Relaxed structures from a DFT study of interstitial Au in Bi3SbTe6 (R-3m)

They can include metastable forms and reference structures, such as a clean host or a free molecule. Learned potentials proposed many of the starting structures, and made any amorphous part.

A periodic cell (AuBi36Sb12Te72, charge -1), relaxed in r2SCAN+rVV10:
121
Lattice="-4.3691 -12.6126 10.4233 -13.1074 2.5225 10.4233 -13.1074 -2.5225 -10.4233" pbc="T T T"
Te -13.114 -2.523 -10.414
Te -15.355 -3.84 -6.713
Te -12.718 -2.773 -3.993
Te -17.848 -2.865 -3.891
Bi -15.291 -1.242 -3.758
Te -15.358 -6.291 -3.74
Te -8.713 -2.59 -3.713
Bi -15.3 -8.835 -2.044
Sb -17.504 -5.08 -1.997
Bi -13.113 -5.058 -2.033
Sb -8.748 -5.053 -2.011
Bi -19.671 -1.278 -2.04
Bi -10.937 -1.276 -2.033
Bi -6.537 -1.263 -2.03
Au -15.293 -1.249 -1.076
Te -19.633 -3.78 -0.064
Te -15.288 -11.361 0.005
Te -17.465 -7.607 0
Te -13.127 -7.584 0.016
Te -8.741 -7.565 0.017
Te -15.305 -3.829 -0.018
Te -10.954 -3.803 -0.031
Te -6.558 -3.795 -0.013
Te -4.368 0 0.002
Bi -19.662 -13.863 2.036
Bi -15.255 -13.852 2.042
Bi -21.837 -10.082 2.023
Sb -17.445 -10.063 1.995
Bi -24.025 -6.298 2.045
Bi -19.645 -6.275 1.98
Bi -10.925 -6.302 2.024
Bi -6.564 -6.298 2.041
Bi -15.3 -6.242 2.017
Bi -26.195 -2.537 2.021
Sb -21.82 -2.526 1.951
Bi -17.473 -2.523 2.012
Sb -13.113 -2.512 1.983
Bi -8.766 -2.543 1.974
Sb -4.381 -2.525 1.977
Bi -13.127 -10.105 2.066
Te -17.482 -12.553 3.724
Te -15.376 -8.869 3.731
Te -10.87 -8.853 3.736
Te -6.614 -8.86 3.733
Te -24.049 -8.839 3.74
Te -19.59 -8.785 3.659
Te -21.818 -4.962 3.7
Te -4.37 -4.968 3.722
Te -13.109 -4.945 3.715
Te -23.89 -1.345 3.668
Te -19.714 -1.312 3.708
Te -15.231 -1.292 3.706
Te -10.997 -1.312 3.705
Te -6.56 -1.33 3.651
Te -21.844 -12.6 3.782
Te -13.135 -12.608 3.821
Te -26.196 -5.037 3.798
Te -17.486 -5.018 3.768
Te -8.75 -5.035 3.775
Te -19.556 -10.817 6.583
Te -13.118 -7.56 6.626
Te -4.371 -7.583 6.629
Te -17.473 0.002 6.628
Te -8.774 0.018 6.632
Te -24.064 -11.301 6.701
Te -15.379 -11.305 6.714
Te -10.87 -11.316 6.692
Te -6.615 -11.314 6.702
Te -26.202 -7.643 6.698
Te -17.434 -7.575 6.733
Te -8.746 -7.65 6.699
Te -21.866 -7.532 6.662
Te -23.962 -3.796 6.709
Te -10.994 -3.751 6.688
Te -6.516 -3.815 6.699
Te -19.723 -3.746 6.697
Te -15.226 -3.741 6.693
Te -13.113 -0.068 6.699
Sb -26.202 -10.096 8.421
Bi -13.115 -10.076 8.381
Sb -8.739 -10.094 8.429
Bi -4.366 -10.083 8.399
Bi -21.844 -10.05 8.422
Bi -24.031 -6.317 8.415
Bi -19.671 -6.296 8.398
Bi -15.263 -6.284 8.414
Bi -10.939 -6.313 8.385
Bi -6.548 -6.339 8.395
Bi -17.475 -2.506 8.382
Sb -13.107 -2.523 8.423
Bi -8.741 -2.514 8.37
Bi -15.301 1.261 8.403
Bi -10.922 1.259 8.396
Sb -17.46 -10.035 8.463
Te -26.213 -12.604 10.414
Te -21.895 -12.571 10.44
Te -17.441 -12.568 10.43
Te -13.111 -12.601 10.411
Te -6.558 -8.853 10.425
Te -10.918 -8.822 10.422
Te -17.468 -5.033 10.437
Te -13.083 -5.022 10.44
Te -8.739 -5.041 10.402
Te -15.288 -1.262 10.423
Te -10.916 -1.264 10.405
Te -24.046 -8.825 10.454
Te -19.655 -8.802 10.453
Te -15.243 -8.794 10.466
Bi -19.655 -11.334 12.448
Bi -10.938 -11.329 12.448
Sb -21.853 -7.56 12.432
Sb -13.088 -7.571 12.448
Bi -24.01 -11.353 12.46
Bi -15.343 -11.359 12.454
Bi -17.459 -7.566 12.469
Bi -15.267 -3.773 12.467
Te -17.486 -10.086 14.219
Te -21.837 -10.017 14.157
Te -13.08 -9.996 14.158
Te -15.211 -6.331 14.165
Te -15.223 -8.788 17.122

A periodic cell (AuBi36Sb12Te72, charge +1), relaxed in r2SCAN+rVV10:
121
Lattice="-4.3691 -12.6126 10.4233 -13.1074 2.5225 10.4233 -13.1074 -2.5225 -10.4233" pbc="T T T"
Te -13.114 -2.523 -10.406
Te -15.369 -3.825 -6.655
Te -15.355 -6.27 -3.771
Te -17.474 -2.582 -3.759
Te -8.722 -2.574 -3.777
Te -13.105 -2.512 -3.847
Bi -15.325 -8.849 -2.079
Bi -13.121 -5.03 -2.085
Sb -8.739 -5.044 -2.058
Bi -15.289 -1.266 -2.064
Bi -10.939 -1.259 -2.09
Bi -6.542 -1.28 -2.053
Sb -17.484 -5.041 -2.024
Bi -19.677 -1.266 -2.048
Te -19.665 -11.354 0.025
Te -15.297 -11.351 -0.003
Te -21.845 -7.565 0.029
Te -17.479 -7.567 -0.001
Te -13.109 -7.565 -0.03
Te -24.035 -3.781 0.031
Te -19.657 -3.779 0.002
Te -15.288 -3.775 -0.025
Te -10.919 -3.771 -0.039
Te -6.558 -3.784 -0.007
Te -21.846 0.001 0
Te -8.739 0 0.001
Te -4.375 0 0.015
Bi -10.913 -6.3 1.878
Bi -15.275 -13.863 2.046
Sb -17.467 -10.09 2.027
Bi -13.125 -10.104 2.011
Bi -15.308 -6.31 2.008
Bi -6.553 -6.326 2.011
Sb -21.837 -2.508 2.026
Bi -17.458 -2.514 2.037
Sb -13.089 -2.473 1.966
Bi -8.756 -2.504 2.01
Sb -4.374 -2.52 2.036
Bi -19.664 -13.865 2.064
Bi -21.831 -10.101 2.087
Bi -24.037 -6.284 2.086
Bi -19.63 -6.281 2.076
Bi -26.212 -2.524 2.066
Te -15.346 -8.859 3.74
Te -10.864 -8.866 3.697
Te -6.628 -8.872 3.738
Te -13.111 -4.974 3.698
Te -19.712 -1.286 3.746
Te -15.223 -1.293 3.735
Te -10.999 -1.299 3.738
Te -21.849 -12.618 3.849
Te -13.103 -12.603 3.805
Te -17.476 -12.55 3.76
Te -24.097 -8.867 3.777
Te -19.597 -8.857 3.769
Te -8.76 -5.055 3.784
Te -26.224 -5.042 3.848
Te -21.843 -4.976 3.769
Te -17.462 -5.038 3.81
Te -4.404 -4.993 3.757
Te -23.974 -1.291 3.759
Te -6.525 -1.316 3.758
Au -10.95 -6.297 5.201
Te -21.834 -7.569 6.578
Te -13.09 -7.558 6.643
Te -4.386 -7.569 6.608
Te -23.965 -3.744 6.646
Te -17.467 0.005 6.602
Te -8.742 -0.004 6.618
Te -24.086 -11.316 6.663
Te -19.584 -11.307 6.654
Te -15.32 -11.294 6.666
Te -10.855 -11.313 6.683
Te -6.617 -11.317 6.689
Te -26.215 -7.636 6.657
Te -17.444 -7.617 6.669
Te -8.742 -7.634 6.718
Te -19.7 -3.741 6.651
Te -15.224 -3.741 6.686
Te -10.981 -3.743 6.723
Te -6.498 -3.746 6.685
Te -13.109 -0.07 6.695
Bi -24.023 -6.326 8.338
Bi -19.664 -6.323 8.336
Sb -26.224 -10.104 8.399
Bi -21.847 -10.086 8.359
Sb -17.473 -10.089 8.386
Bi -13.091 -10.109 8.418
Sb -8.757 -10.134 8.449
Bi -4.388 -10.091 8.386
Bi -15.296 -6.284 8.418
Bi -6.545 -6.303 8.407
Bi -17.485 -2.504 8.371
Bi -8.72 -2.503 8.413
Bi -10.921 1.246 8.393
Bi -15.307 1.251 8.39
Bi -10.932 -6.31 8.543
Sb -13.149 -2.513 8.454
Te -21.838 -12.607 10.411
Te -17.47 -12.609 10.408
Te -24.026 -8.828 10.395
Te -19.655 -8.826 10.408
Te -15.292 -8.828 10.433
Te -21.834 -5.047 10.385
Te -17.478 -5.044 10.425
Te -15.297 -1.264 10.438
Te -10.924 -8.839 10.461
Te -13.119 -5.041 10.461
Sb -21.806 -7.575 12.39
Bi -10.904 -11.353 12.513
Bi -24.033 -11.334 12.455
Bi -19.648 -11.335 12.46
Bi -15.303 -11.33 12.48
Bi -17.469 -7.583 12.479
Sb -13.111 -7.568 12.482
Bi -15.288 -3.764 12.513
Te -17.486 -10.092 14.249
Te -21.848 -10.013 14.153
Te -13.122 -10.038 14.2
Te -15.254 -6.345 14.199
Te -15.242 -8.801 17.104

A periodic cell (AuBi18Sb6Te36, charge +1), relaxed in r2SCAN+rVV10 with forces of up to 0.19 eV/Å left:
61
Lattice="-4.3691 -2.5225 -10.4233 8.7383 5.045 -10.4233 0 -15.1351 0" pbc="T T T"
Sb 4.407 -7.589 -18.884
Bi 4.317 0.024 -18.784
Te 2.28 -6.271 -17.183
Te 2.1 -13.867 -17.1
Te 4.369 -9.995 -17.109
Te 4.325 -2.496 -17.038
Au 0.259 -7.444 -15.559
Te -0.016 -12.666 -14.171
Te 4.332 -12.572 -14.244
Te 6.478 -8.754 -14.189
Te 4.352 -5.088 -14.194
Te -0.055 -4.988 -14.223
Te 2.103 -1.21 -14.206
Te 6.59 -1.199 -14.202
Te 2.257 -8.821 -14.105
Sb -0.002 -15.127 -12.473
Bi -2.197 -11.344 -12.454
Bi 6.514 -11.301 -12.501
Bi 2.194 -3.752 -12.474
Bi 6.568 -3.748 -12.505
Bi 4.358 0.052 -12.514
Bi 2.17 -11.388 -12.402
Sb 4.405 -7.504 -12.412
Bi -2.259 -3.749 -12.42
Bi -0.036 -7.544 -12.345
Te 4.35 -2.49 -10.454
Te -2.18 -13.861 -10.429
Te 2.169 -13.872 -10.426
Te -0.013 -10.066 -10.403
Te 4.349 -10.052 -10.422
Te 8.701 -10.051 -10.427
Te -2.225 -6.285 -10.417
Te 2.178 -6.275 -10.417
Te 6.558 -6.28 -10.446
Te -0.027 -2.518 -10.436
Te 8.726 -2.494 -10.439
Te 6.524 1.311 -10.445
Bi 4.362 -5.004 -8.486
Bi -2.203 -16.39 -8.38
Sb 4.328 -12.58 -8.398
Bi -2.241 -8.816 -8.354
Bi 2.145 -8.795 -8.373
Bi 6.528 -8.798 -8.401
Sb -0.042 -5.035 -8.42
Bi 2.132 -1.236 -8.414
Bi 6.522 -1.162 -8.443
Bi -0.009 -12.624 -8.35
Te -2.253 -11.378 -6.677
Te 2.238 -11.35 -6.656
Te -0.023 -7.475 -6.667
Te -2.143 -3.797 -6.671
Te 2.128 -3.779 -6.695
Te 4.34 0.094 -6.695
Te -0.02 -15.127 -6.613
Te 4.366 -7.509 -6.613
Te 2.221 -13.839 -3.758
Te 0.007 -10.05 -3.835
Te -0.038 -2.566 -3.76
Te 2.109 -6.242 -3.711
Bi 0.013 -12.564 -2.079
Sb -0.048 -4.996 -2.008

A periodic cell (AuBi18Sb6Te36, charge -1), relaxed in r2SCAN+rVV10:
61
Lattice="-4.3691 -2.5225 -10.4233 8.7383 5.045 -10.4233 0 -15.1351 0" pbc="T T T"
Sb 4.331 -7.645 -18.893
Bi 4.332 -0.087 -18.768
Te 2.084 -13.925 -17.16
Te 4.31 -10.034 -17.096
Te 2.209 -6.395 -17.144
Te 4.307 -2.617 -17.04
Te -0.006 -12.572 -14.28
Te 4.452 -5.188 -14.296
Te 0.004 -5.083 -14.304
Te 2.163 -1.178 -14.333
Te 4.307 -12.588 -14.174
Te 6.538 -8.864 -14.207
Te 2.23 -8.813 -14.229
Te 6.562 -1.293 -14.222
Sb 4.406 -7.615 -12.566
Bi 2.196 -3.758 -12.612
Sb 0.037 -0.016 -12.625
Bi -2.179 -11.414 -12.453
Bi 2.142 -11.336 -12.472
Bi 0.019 -7.564 -12.507
Bi -2.152 -3.825 -12.5
Bi 6.564 -3.832 -12.538
Bi 4.387 -0.017 -12.512
Bi 6.551 3.765 -12.418
Te 0.118 -2.41 -10.799
Te 2.268 -6.259 -10.627
Te 2.155 -13.88 -10.472
Te -2.204 -6.349 -10.493
Te 8.718 -2.574 -10.452
Te 4.328 -2.549 -10.454
Te -2.174 -13.985 -10.404
Te -0.04 -10.109 -10.414
Te 4.352 -10.098 -10.449
Te 6.512 -6.335 -10.443
Te -4.322 -2.584 -10.389
Te 6.559 1.22 -10.446
Au 0.398 -6.393 -8.71
Sb 4.353 2.507 -8.506
Bi -0.019 -12.664 -8.415
Bi 6.499 -8.835 -8.425
Bi 4.302 -5.088 -8.408
Bi 6.528 -1.333 -8.431
Bi 2.186 -1.189 -8.394
Bi -2.231 -8.947 -8.343
Bi 2.097 -8.891 -8.303
Bi -2.155 -1.359 -8.176
Sb -0.231 -3.908 -8.073
Te -2.282 -11.491 -6.71
Te 2.275 -11.485 -6.706
Te 4.378 0.072 -6.733
Te 4.322 -7.575 -6.631
Te 0.011 -15.108 -6.548
Te -0.091 -7.83 -6.499
Te 2.219 -3.658 -6.54
Te -2.503 -3.84 -6.265
Te 0.022 -10.187 -3.776
Te 2.115 -6.319 -3.751
Te -0.038 -2.624 -3.75
Te 2.206 1.252 -3.795
Bi 0.014 -12.662 -1.995
Sb 0.078 -5.05 -1.987

A periodic cell (AuBi18Sb6Te36, atomic moments summing to 0.6 μB), relaxed in r2SCAN+rVV10:
61
Lattice="-4.3691 -2.5225 -10.4233 8.7383 5.045 -10.4233 0 -15.1351 0" pbc="T T T"
Te 4.361 2.465 -20.824
Sb 4.229 -7.65 -18.94
Bi 4.398 -0.058 -18.778
Te 4.333 -10.042 -17.13
Te 2.216 -6.367 -17.122
Te 2.147 1.18 -17.109
Te 4.377 -2.562 -17.027
Te -0.005 -5.024 -14.277
Te 4.382 2.504 -14.276
Te -0.011 -12.664 -14.203
Te 2.232 -8.809 -14.214
Te 6.495 -8.82 -14.163
Te 4.355 -5.104 -14.165
Te 2.131 -1.235 -14.2
Te 6.601 -1.246 -14.16
Bi 2.206 -11.357 -12.514
Bi 0.012 -7.55 -12.52
Sb 4.364 -7.574 -12.468
Bi -2.163 -3.792 -12.487
Bi 2.165 -3.78 -12.486
Sb 0.021 0.006 -12.471
Bi 4.373 0.017 -12.484
Bi 6.548 3.757 -12.486
Bi -2.111 -11.314 -12.412
Bi 6.488 -3.751 -12.369
Te -0.012 -2.46 -10.456
Te 6.601 1.213 -10.46
Te -2.177 -13.872 -10.417
Te 2.174 -13.849 -10.432
Te -4.357 -10.086 -10.415
Te 0.033 -10.073 -10.446
Te 4.361 -10.104 -10.448
Te 6.467 -6.357 -10.443
Te -2.161 -6.331 -10.43
Te 2.173 -6.31 -10.448
Te 4.318 -2.508 -10.399
Sb -0.005 -4.935 -8.54
Sb 4.459 2.458 -8.541
Bi -2.207 -16.391 -8.377
Bi -0.017 -12.612 -8.384
Bi 6.512 -8.881 -8.366
Bi -2.184 -8.846 -8.376
Bi 2.214 -8.812 -8.386
Bi 4.304 -5.06 -8.36
Bi 6.548 -1.287 -8.375
Bi 2.156 -1.21 -8.354
Te -2.413 -11.489 -6.716
Te 2.381 -11.432 -6.727
Te 0.032 -7.353 -6.722
Te -2.103 -3.816 -6.694
Te 2.096 -3.773 -6.682
Te 4.381 0.085 -6.69
Te -0.027 -15.115 -6.608
Te 4.363 -7.577 -6.598
Au -0.038 -10.105 -6.306
Te 2.142 -6.298 -3.78
Te 0 -2.586 -3.778
Te 2.223 -13.847 -3.739
Te -0.025 -10.105 -3.568
Sb 0.022 -5.034 -2.048
Bi -0.007 -12.694 -1.946

A periodic cell (AuBi18Sb6Te36, charge +2, net moment 1 μB), relaxed in HSE06:
61
Lattice="-4.3691 -2.5225 -10.4233 8.7383 5.045 -10.4233 0 -15.1351 0" pbc="T T T"
Sb 4.338 -7.554 -18.764
Bi 4.41 -0.055 -18.846
Te 2.092 -13.925 -17.2
Te 4.352 -10.015 -17.097
Te 2.244 -6.315 -17.12
Te 4.364 -2.528 -17.078
Te 4.384 -12.602 -14.221
Te 2.254 -8.796 -14.179
Te 6.498 -8.776 -14.173
Te 4.35 -5.099 -14.154
Te 0.007 -5.042 -14.195
Te 6.618 -1.22 -14.18
Te -0.009 -12.686 -14.071
Te 2.115 -1.232 -14.07
Bi 2.238 -11.333 -12.457
Bi 0.028 -7.565 -12.491
Sb 4.374 -7.531 -12.507
Bi 6.569 -3.762 -12.491
Bi 4.412 0.038 -12.458
Bi 6.578 3.797 -12.506
Bi -2.214 -11.344 -12.406
Bi -2.157 -3.847 -12.426
Bi 2.178 -3.815 -12.407
Sb -0.011 -15.14 -12.245
Te -2.199 -13.885 -10.409
Te 0.006 -10.099 -10.424
Te 4.388 -10.081 -10.439
Te -2.172 -6.326 -10.424
Te 2.185 -6.306 -10.425
Te 6.543 -6.285 -10.425
Te -0.017 -2.53 -10.41
Te 4.364 -2.512 -10.425
Te 2.185 1.262 -10.424
Te 6.569 1.274 -10.44
Sb 4.381 2.528 -8.603
Bi -0.041 -12.65 -8.391
Bi -2.199 -8.85 -8.358
Bi 2.193 -8.796 -8.443
Bi 6.527 -8.764 -8.423
Bi 4.343 -5.046 -8.359
Bi 2.132 -1.278 -8.392
Bi 6.585 -1.268 -8.444
Sb -0.003 -5.081 -8.341
Bi -2.207 -1.273 -8.343
Te 2.256 -11.379 -6.779
Te 4.379 0.074 -6.778
Te -2.247 -11.392 -6.669
Te 4.364 -7.569 -6.655
Te 0.02 -7.512 -6.695
Te -2.128 -3.835 -6.676
Te 2.117 -3.816 -6.67
Te -0.014 -0.01 -6.628
Au 4.37 2.523 -5.213
Te 0.007 -10.084 -3.772
Te 0.019 -2.596 -3.752
Te 2.127 -6.296 -3.729
Te 2.279 1.313 -3.649
Sb 0.032 -5.058 -2.085
Bi -0.039 -12.557 -2.004
Te 0.001 -7.567 -0.001
Te 0.001 0.001 -0.002

A periodic cell (AuBi18Sb6Te36, charge +1), relaxed in HSE06:
61
Lattice="-4.3691 -2.5225 -10.4233 8.7383 5.045 -10.4233 0 -15.1351 0" pbc="T T T"
Bi 4.405 -0.051 -18.855
Sb 4.341 -7.568 -18.791
Te 2.131 1.23 -17.222
Te 4.359 -10.018 -17.114
Te 2.249 -6.335 -17.128
Te 4.362 -2.53 -17.07
Te 2.253 -8.798 -14.168
Te 6.499 -8.782 -14.158
Te 0.014 -5.045 -14.201
Te 6.614 -1.218 -14.169
Te 4.378 2.528 -14.215
Te -0.03 -12.689 -14.087
Te 4.365 -5.115 -14.144
Te 2.104 -1.246 -14.091
Bi 2.228 -11.342 -12.456
Bi 0.031 -7.56 -12.482
Sb 4.386 -7.543 -12.477
Bi 6.578 -3.762 -12.483
Bi 4.397 0.032 -12.457
Bi 6.569 3.793 -12.491
Bi -2.217 -11.331 -12.413
Bi -2.157 -3.839 -12.42
Bi 2.187 -3.819 -12.416
Sb -0.021 -0.014 -12.274
Te -2.188 -13.876 -10.412
Te 0.002 -10.094 -10.424
Te 4.375 -10.085 -10.438
Te -2.167 -6.336 -10.425
Te 2.186 -6.306 -10.425
Te 6.538 -6.276 -10.423
Te -0.004 -2.526 -10.412
Te 4.369 -2.516 -10.426
Te 2.185 1.262 -10.425
Te 6.558 1.265 -10.437
Sb 4.391 -12.597 -8.572
Bi -0.028 -12.644 -8.392
Bi -2.209 -8.849 -8.367
Bi 2.183 -8.792 -8.435
Bi 6.528 -8.772 -8.43
Sb -0.015 -5.07 -8.369
Bi 4.34 -5.052 -8.368
Bi -2.197 -1.269 -8.359
Bi 2.143 -1.27 -8.394
Bi 6.585 -1.28 -8.435
Te 2.264 -11.364 -6.758
Te 4.398 0.079 -6.762
Te -2.243 -11.392 -6.679
Te 4.357 -7.567 -6.651
Te 0.006 -7.497 -6.705
Te -2.128 -3.829 -6.691
Te 2.12 -3.813 -6.681
Te -0.007 -0.004 -6.635
Au 4.371 -12.609 -5.217
Te 0.007 -10.082 -3.778
Te 2.121 -6.276 -3.72
Te 0.013 -2.595 -3.734
Te 2.24 1.294 -3.627
Sb 0.03 -5.044 -2.056
Bi -0.034 -12.563 -1.994
Te 0 -7.567 -0.001
Te 0.002 0 -0.002

A periodic cell (AuBi18Sb6Te36, net moment 1 μB), relaxed in HSE06:
61
Lattice="-4.3691 -2.5225 -10.4233 8.7383 5.045 -10.4233 0 -15.1351 0" pbc="T T T"
Te 4.356 -12.588 -20.814
Te 4.386 -5.058 -20.799
Bi 4.297 -0.01 -18.79
Sb 4.343 -7.513 -18.744
Te 2.105 -13.883 -17.084
Te 4.362 -10.011 -17.079
Te 2.243 -6.281 -17.067
Te 4.264 -2.548 -17.107
Te 6.103 -1.529 -14.41
Te 4.355 -12.571 -14.198
Te -0.003 -4.99 -14.213
Te 0.008 -12.642 -14.123
Te 2.258 -8.748 -14.123
Te 6.47 -8.707 -14.088
Te 4.365 -5.101 -14.089
Te 2.05 -1.182 -14.101
Bi 6.558 -11.26 -12.486
Bi 4.312 0.017 -12.475
Sb 0.001 -15.079 -12.387
Bi -2.147 -11.334 -12.432
Bi 2.217 -11.317 -12.421
Bi 0.08 -7.493 -12.437
Sb 4.364 -7.516 -12.367
Bi 2.159 -3.762 -12.424
Bi 6.568 -3.8 -12.394
Bi -2.097 -3.717 -12.388
Te -2.215 -13.817 -10.364
Te 2.192 -13.829 -10.407
Te 4.369 -10.056 -10.386
Te 0.009 -9.99 -10.411
Te 6.547 -6.267 -10.354
Te 2.188 -6.239 -10.355
Te 0.002 -2.476 -10.377
Te 4.32 -2.499 -10.42
Te 6.561 1.293 -10.403
Te -2.088 -6.215 -10.286
Bi -2.21 -16.291 -8.396
Bi 0.011 -12.555 -8.397
Sb 4.363 -12.591 -8.386
Sb -0.039 -5.027 -8.355
Bi 6.5 -1.239 -8.43
Bi -2.196 -8.804 -8.308
Bi 2.206 -8.778 -8.344
Bi 6.524 -8.799 -8.334
Bi 4.336 -5.009 -8.283
Bi 2.162 -1.226 -8.308
Te -0.02 -15.005 -6.672
Te -2.221 -11.343 -6.656
Te 2.252 -11.342 -6.685
Te -0.006 -7.473 -6.656
Te -2.149 -3.745 -6.671
Te 4.377 0.11 -6.682
Te 4.373 -7.523 -6.574
Te 2.205 -3.702 -6.567
Au -1.12 -4.445 -4.014
Te 0.05 -2.095 -3.934
Te 2.235 -13.787 -3.652
Te 0.007 -10.055 -3.734
Te 2.17 -6.244 -3.608
Bi 0.004 -12.542 -1.969
Sb 0.197 -5.108 -1.74

A periodic cell (AuBi18Sb6Te36, charge -1), relaxed in HSE06:
61
Lattice="-4.3691 -2.5225 -10.4233 8.7383 5.045 -10.4233 0 -15.1351 0" pbc="T T T"
Te 4.339 -12.594 -20.763
Te 4.41 -5.117 -20.738
Sb 4.424 -7.595 -18.782
Bi 4.349 -0.043 -18.802
Te 2.345 -6.405 -17.104
Te 2.177 1.202 -17.059
Te 4.422 -10.076 -17.045
Te 4.386 -2.52 -17.01
Te 0.415 -5.261 -14.365
Te 0.059 -12.621 -14.074
Te 2.296 -8.833 -14.073
Te 6.544 -8.834 -14.072
Te 4.439 -5.139 -14.073
Te 6.608 -1.313 -14.053
Te 2.148 -1.242 -14.104
Te 4.369 2.516 -14.123
Sb 0.054 -15.092 -12.387
Bi 2.247 -11.351 -12.371
Bi -2.155 -11.347 -12.395
Bi 0.065 -7.565 -12.403
Sb 4.435 -7.589 -12.375
Bi 2.221 -3.798 -12.41
Bi 6.595 -3.821 -12.367
Bi 4.386 -0.01 -12.398
Bi 6.561 3.741 -12.369
Au -2.156 -3.784 -11.423
Te -2.108 -13.903 -10.385
Te 0.014 -10.089 -10.355
Te -2.167 -6.376 -10.378
Te 2.225 -6.284 -10.387
Te 0.077 -2.497 -10.353
Te 6.553 1.214 -10.364
Te 4.402 -10.078 -10.34
Te 6.583 -6.356 -10.347
Te 4.398 -2.535 -10.348
Te 2.242 1.259 -10.333
Sb 0.019 -5.044 -8.354
Bi -0.003 -12.615 -8.342
Bi 6.602 -8.87 -8.295
Bi -2.183 -8.777 -8.327
Bi 2.228 -8.806 -8.349
Bi 4.405 -5.114 -8.332
Bi -2.147 -1.275 -8.318
Bi 2.162 -1.288 -8.327
Bi 6.586 -1.289 -8.316
Sb 4.376 2.51 -8.339
Te -2.207 -11.418 -6.655
Te 2.268 -11.321 -6.694
Te 0.022 -7.478 -6.653
Te -2.151 -3.864 -6.721
Te 2.158 -3.837 -6.65
Te 4.368 -7.568 -6.564
Te 0.033 -0.002 -6.578
Te 4.43 0.077 -6.639
Te 2.327 -13.393 -3.832
Te -0.376 -2.898 -3.787
Te 0.025 -10.079 -3.702
Bi 2.193 -1.277 -3.703
Te 2.141 -6.277 -3.646
Bi 0.063 -12.582 -1.976
Sb -0.004 -5.094 -1.922

A periodic cell (AuBi18Sb6Te36, charge +2, net moment 1 μB), relaxed in DD-RSH-CAM:
61
Lattice="-4.3691 -2.5225 -10.4233 8.7383 5.045 -10.4233 0 -15.1351 0" pbc="T T T"
Sb 4.339 -7.552 -18.76
Bi 4.414 -0.056 -18.841
Te 2.111 -13.915 -17.198
Te 4.352 -10.017 -17.072
Te 2.241 -6.315 -17.091
Te 4.362 -2.525 -17.044
Te 4.382 -12.604 -14.252
Te 2.249 -8.796 -14.208
Te 6.5 -8.777 -14.198
Te 4.351 -5.097 -14.183
Te 0.006 -5.041 -14.229
Te 6.615 -1.223 -14.21
Te -0.009 -12.672 -14.075
Te 2.127 -1.239 -14.075
Bi 2.243 -11.328 -12.461
Bi 0.027 -7.562 -12.501
Sb 4.372 -7.531 -12.511
Bi 6.571 -3.764 -12.502
Bi 4.419 0.04 -12.462
Bi 6.575 3.795 -12.515
Bi -2.22 -11.34 -12.412
Bi -2.158 -3.851 -12.431
Bi 2.177 -3.822 -12.414
Sb -0.014 -0.006 -12.245
Te -2.206 -13.885 -10.409
Te 0.005 -10.098 -10.424
Te 4.391 -10.075 -10.44
Te -2.167 -6.334 -10.424
Te 2.185 -6.306 -10.425
Te 6.538 -6.277 -10.425
Te -0.021 -2.536 -10.41
Te 4.365 -2.513 -10.425
Te 2.185 1.262 -10.424
Te 6.576 1.274 -10.44
Sb 4.384 2.53 -8.603
Bi -0.048 -12.652 -8.387
Bi 2.193 -8.79 -8.436
Bi 6.528 -8.76 -8.419
Bi 2.127 -1.284 -8.388
Bi 6.59 -1.271 -8.437
Bi -2.201 -8.848 -8.348
Sb -0.002 -5.081 -8.337
Bi 4.344 -5.049 -8.349
Bi -2.204 -1.272 -8.334
Te 2.244 -11.372 -6.774
Te 4.38 0.061 -6.774
Te 0.019 -7.514 -6.666
Te -2.13 -3.835 -6.651
Te -2.244 -11.389 -6.639
Te 4.365 -7.571 -6.621
Te 2.122 -3.815 -6.641
Te -0.011 -0.008 -6.597
Au 4.37 2.523 -5.213
Te 0.008 -10.086 -3.806
Te 2.129 -6.296 -3.758
Te 0.019 -2.594 -3.777
Te 2.26 1.303 -3.651
Sb 0.032 -5.059 -2.089
Bi -0.043 -12.556 -2.008
Te 0.001 -7.567 -0.001
Te 0.001 0.001 -0.002

A periodic cell (AuBi18Sb6Te36, charge +1), relaxed in DD-RSH-CAM:
61
Lattice="-4.3691 -2.5225 -10.4233 8.7383 5.045 -10.4233 0 -15.1351 0" pbc="T T T"
Sb 4.343 -7.569 -18.78
Bi 4.41 -0.054 -18.847
Te 2.155 1.245 -17.209
Te 4.359 -10.022 -17.084
Te 2.248 -6.336 -17.1
Te 4.366 -2.532 -17.04
Te 2.246 -8.798 -14.196
Te 6.502 -8.784 -14.187
Te 4.365 -5.114 -14.173
Te 0.011 -5.047 -14.233
Te 6.61 -1.224 -14.197
Te 4.375 2.527 -14.249
Te -0.024 -12.664 -14.098
Te 2.127 -1.255 -14.099
Bi 2.235 -11.336 -12.462
Bi 0.031 -7.558 -12.491
Sb 4.385 -7.544 -12.489
Bi 6.578 -3.762 -12.492
Bi 4.407 0.037 -12.463
Bi 6.567 3.791 -12.503
Bi -2.221 -11.331 -12.422
Bi -2.157 -3.846 -12.427
Bi 2.185 -3.826 -12.423
Sb -0.025 -0.013 -12.278
Te -2.19 -13.879 -10.415
Te 0.002 -10.093 -10.425
Te 4.378 -10.086 -10.434
Te -2.167 -6.337 -10.424
Te 2.186 -6.306 -10.425
Te 6.537 -6.275 -10.425
Te -0.007 -2.525 -10.416
Te 4.368 -2.518 -10.425
Te 2.185 1.262 -10.425
Te 6.56 1.267 -10.433
Sb 4.395 2.537 -8.569
Bi -0.037 -12.648 -8.387
Bi -2.208 -8.85 -8.358
Bi 2.185 -8.785 -8.428
Bi 6.528 -8.765 -8.424
Sb -0.014 -5.067 -8.358
Bi 4.34 -5.054 -8.359
Bi 2.136 -1.276 -8.388
Bi 6.59 -1.281 -8.427
Bi -2.196 -1.268 -8.347
Te 2.243 -11.355 -6.75
Te -2.24 -11.388 -6.651
Te 0.005 -7.498 -6.676
Te -2.131 -3.828 -6.662
Te 2.125 -3.813 -6.653
Te 4.394 0.053 -6.75
Te 4.36 -7.565 -6.617
Te -0.005 -0.003 -6.601
Au 4.371 -12.609 -5.216
Te 0.005 -10.08 -3.809
Te 0.013 -2.59 -3.765
Te 2.122 -6.276 -3.748
Te 2.217 1.279 -3.641
Sb 0.027 -5.042 -2.067
Bi -0.039 -12.559 -2.003
Te 0 -7.567 -0.001
Te 0.001 0 -0.002
